DFT results

Compound, Case, Method, Remark, Fermi contact hyperfine constant of ⁷⁵As [MHz], ⁷⁵As anisotropic HFCC (A∥ − A_iso)/2 [MHz]
zincblende GaAs, "vacancy-B pair (Va_Ga–B_Ga), charge -2, spin 1/2, about Cs symmetry, nucleus: As with 1 B at 2.13 Å and 2 Ga at 2.50 Å, with the most spin", PBEsol on HSE06 geometries, the isotropic part lacks core polarization; in a test radical the isotropic part was over 25% off the all-electron value, 196, 129